Calculated properties

Sc6GeTe5 (space group C2/m) / GGA-PBEsol / volume 24 Å³ per atom
PbCdSn2Se4 (space group C2/m) / GGA-PBEsol / volume 26 Å³ per atom
ZrV3Co2 (space group Fmm2) / PET-OMat-S (machine-learned potential) / volume 14 Å³ per atom
distrontium cerate (space group Pbam) / HSE06 hybrid DFT / volume 16 Å³ per atom
LaCu2Au (space group Cmcm) / PET-OMat-S (machine-learned potential) / volume 20 Å³ per atom
BiSbTe3 (space group R3m) / r2SCAN+D3(BJ) / volume 34 Å³ per atom
Ru4CoNi3 (space group Imm2) / GGA-PBEsol / volume 12 Å³ per atom
BaScAuTe3 (space group Cmcm) / PET-MAD-S 1.6 (machine-learned potential) / volume 31 Å³ per atom